Computed values

[r2SCAN meta-GGA] Lu3YC3 [R3c], (21-31) surface (remark: may be polar): surface formation energy = 1.6 J m⁻²
[r2SCAN meta-GGA] Sr2PtInGaAs3 [P3m1, no. 156], (0001) face: surface formation energy = 0.8 J m⁻²
[r2SCAN meta-GGA] Zr4CN3 [P3m1, no. 156], (01-12) face: surface formation energy = 2.0 J m⁻²
[r2SCAN meta-GGA] HfB2O5 [P21/c], (011) surface: surface formation energy = 1.1 J m⁻²
[r2SCAN meta-GGA] Hf3CN [R-3, no. 148], (10-17) face: surface formation energy = 2.5 J m⁻²
[r2SCAN+U] Hg2Ni3O8 [C2/m, no. 12], (3 1 0) face, spin polarization neglected (remark: may be polar): surface formation energy = 1.4 J m⁻²
[r2SCAN meta-GGA] MnFeTi2O6 [R3, no. 146], (2-1-16) face (remark: may be polar): surface formation energy = 1.3 J m⁻²
[r2SCAN meta-GGA] GeSiB38As38 [P3, no. 143], (11-20) face (remark: may be polar): surface formation energy = 1.8 J m⁻²
[r2SCAN meta-GGA] Sn2GeSi [I-42d, no. 122], (1 1 4) face (remark: may be polar): surface formation energy = 1.0 J m⁻²
[r2SCAN+rVV10] KAu [Fm-3m, no. 225], (1 0 0) face: surface formation energy = 0.2 J m⁻²
[r2SCAN meta-GGA] Rb3Ag [P2_1/m, no. 11], (1 0 1) face: surface formation energy = 0.1 J m⁻²
[r2SCAN meta-GGA] Pb2LuTaO6 [R3, no. 146], (01-12) face: surface formation energy = 0.8 J m⁻²
[r2SCAN meta-GGA] ScZr4Os5 [P4/m, no. 83], (1 0 0) face: surface formation energy = 2.8 J m⁻²
[r2SCAN meta-GGA] SrBi2O6 [P-31m, no. 162], (0001) face: surface formation energy = 0.7 J m⁻²
[r2SCAN meta-GGA] FeWO4 [P2/c, no. 13], (0 0 1) face: surface formation energy = 0.6 J m⁻²
[r2SCAN+U] LiFe2GaRh2O8 [P212121], (010) surface: surface formation energy = 1.5 J m⁻²
[r2SCAN+rVV10] Sn3S4 [Pm-3m], (310) surface: surface formation energy = 0.3 J m⁻²
[r2SCAN+rVV10] ZnTe, (2 1 1) face: surface formation energy = 0.6 J m⁻²; vs expt.: ZnTe (F-43m): surface energy = 0.56 J/m² ((110) face, fracture energy, fracture experiments)
[r2SCAN meta-GGA] MgZnSiO4 [Pnma, no. 62], (1 0 0) face: surface formation energy = 1.2 J m⁻²
[r2SCAN+rVV10] YPSe4 [P-1, no. 2], (0 1 1) face: surface formation energy = 0.2 J m⁻²
[r2SCAN meta-GGA] Sc3Ni2In3 [P-62m, no. 189], (21-31) face, spin polarization neglected: surface formation energy = 1.4 J m⁻²
[r2SCAN+rVV10] NaVO3 [R-3], (11-20) surface (remark: perhaps lowered by a distortion): surface formation energy = 0.6 J m⁻²
[r2SCAN meta-GGA] InSnTaO6 [P4_2nm, no. 102], (2 1 0) face: surface formation energy = 1.4 J m⁻²
[r2SCAN meta-GGA] CsZn2Sb2 [I4/mmm], (105) surface: surface formation energy = 0.3 J m⁻²